Computed values

* palladium (Pd), -0.8% uniaxial strain along [111]: HSE06 calculated band gap 0.00 eV; vs experimental value: unstrained Pd (Fm-3m): band gap 0 eV (a metal, no gap)
* ordered GaP0.8Sb0.2 (R3m), at 4.5 GPa: vdW-DF-C09 (remark: doubtful: the gap is so narrow that the bands may be crossed or inverted) calculated band gap 0.04 eV
* InTa3 (P63/mmc): r²SCAN calculated band gap 0.00 eV
* TiTaCSe2 (P3m1): PBEsol+DMFT calculated band gap 0.00 eV
* N2SSbSe (C2/m): HSE06+D3(BJ) calculated band gap 0.00 eV
* solid hydrogen peroxide (HO), +2.4% biaxial strain in the (110) plane, other dimensions held: DD-r2SCANH calculated band gap 10.60 eV
* Au4CuSi (P4/mmm): HSE06 calculated band gap 0.00 eV
* C2Hf2Zr (R-3m): r²SCAN calculated band gap 0.00 eV